Calculated properties

Formula, Space group, Case, Method, Remark, Result
Fe8Si (iron silicide), I4/mmm, -, time-dependent r2SCAN, -, main peak of electron energy loss by TDDFT 23.4 eV
Sr2PtAs2 (strontium platinum arsenide), C2/m, (001) slab, r²SCAN, -, surface energy 0.54 J/m²
lisiguangite (BiCuPtS3), -, -, r2SCAN with spin-orbit coupling, -, band gap with spin-orbit coupling in r2SCAN 0.47 eV
Pb2Y2O7 (lead yttrium oxide), Fd-3m, -, r²SCAN, -, density 7.71 g/cm³; energy above competing phases -35 meV/atom; cohesive energy 5.39 eV/atom
TlYP2Se6, P21, -, "AMSET without the carriers' screening of phonons (r2SCAN's bands fitted to HSE06's, with spin-orbit coupling)", -, share of polar phonons in the pure crystal's scattering of holes at 600 K 94 %; ratio of the best axis's peak power factor with holes at 600 K by AMSET to the worst axis's at that doping 3.7; peak power factor with holes at 600 K by AMSET along the best axis 4.6 μW/(cm K²); conductivity with 10¹⁹ holes per cm³ at 600 K by AMSET 7 S/cm; mobility with 10¹⁹ holes per cm³ at 600 K by AMSET 5 cm²/(V s)
SmTiO3Cl, C2/m, -, HSE, without LO-TO splitting, top optical phonon 773 cm⁻¹
Zr2Pd3Cu intermetallic, P4mm, -, r²SCAN, -, shear modulus 60 GPa; Young's modulus 159 GPa
LuZr2N3 (lutetium zirconium nitride), P-3m1, -, r²SCAN, -, shear modulus 165 GPa; Young's modulus 401 GPa
V3C, C2221, -, r²SCAN, -, "spin polarisation of the current, negative for the minority spin 0.00 %; lowest plasma frequency of any direction 2.40 eV; highest plasma frequency of any direction 3.29 eV; resistivity times mean free path 19.3 10⁻¹⁶ Ω m²; resistivity times mean free path, along the best axis 13.9 10⁻¹⁶ Ω m²; resistivity times mean free path, along the worst axis 24.8 10⁻¹⁶ Ω m²"
Ti5Sn2C3 (titanium tin carbide), R-3m, -, r²SCAN, -, shear modulus 114 GPa; Young's modulus 277 GPa
Sr2PdHg, P21/m, -, r2SCAN+rVV10, -, bulk modulus 38 GPa
Cd2ZnSe2S, Imm2, -, HSE, -, computed band gap 1.79 eV